First-principles data

HSE06@PBE predicts that a sheet of InGaS2 (two layers, turned 180°, S over S) has a theoretical smallest direct gap of 2.426 eV.

rev-vdW-DF2 predicts that a two-dimensional crystal of GaS (two layers, turned 180°, S over a hollow) has a theoretical smallest direct gap of 2.061 eV.